At the r²SCAN+SOC level, CsAlAs2O7 (P-1) shows a hole-band spin splitting of 0.00 meV, a VB spin-splitting coefficient α of 0.00 eV Å, a conduction-band spin splitting Δc of 0.00 meV and a spin-splitting strength α in the conduction band of 0.00 eV Å. At the r²SCAN+SOC level, monoclinic AgPtF5 (C2/c, No. 15) shows a hole-band spin splitting of 0.00 meV, a VB spin-splitting coefficient α of 0.00 eV Å, a conduction-band spin splitting Δc of 0.00 meV and a spin-splitting strength α in the conduction band of 0.00 eV Å. At the r²SCAN+SOC level, monoclinic Ba2Ti3Se8 (C2/m, No. 12) shows a hole-band spin splitting of 0.00 meV, a VB spin-splitting coefficient α of 0.00 eV Å, a conduction-band spin splitting Δc of 0.00 meV and a spin-splitting strength α in the conduction band of 0.00 eV Å. According to r²SCAN+SOC, monoclinic C23H13NO2 (P21/m, No. 11) has a hole-band spin splitting of 0.00 meV, a VB spin-splitting coefficient α of 0.00 eV Å, a conduction-band spin splitting Δc of 0.00 meV and a spin-splitting strength α in the conduction band of 0.00 eV Å.